When the nearest metal to an H on metal at an O vacancy holding one H (charge -1; with two electrons trapped on metals) in a-In–Ga–Zn–O with cation ratio In:Ga:Zn = 1:3:2 is calculated with LAK on r2SCAN geometries (remark: such values missed their lab check; a learned potential made the glass; some sites may ionize in a larger cell; some sites include a lasting rearrangement of the glass; most sites are probably less stable than at charge +1), the size of the quadrupole coupling C_Q of ⁷¹Ga (mean over 10 sites where that is Ga) is 20.4 MHz, the size of the quadrupole coupling C_Q of ⁷¹Ga (lowest of 10 sites where that is Ga) is 9.1 MHz, the size of the quadrupole coupling C_Q of ⁷¹Ga (highest of 10 sites where that is Ga) is 29.5 MHz, the scatter (1σ) of the size of the quadrupole coupling C_Q of ⁷¹Ga (over 10 sites where that is Ga) is 7.3 MHz, the size of the quadrupole coupling C_Q of ⁷¹Ga (mean over the 7 sites where it's bonded to 3 O and 1 H) is 23.2 MHz and the size of the quadrupole coupling C_Q of ⁷¹Ga (mean over the 3 sites where it's bonded to 4 O and 1 H) is 13.9 MHz.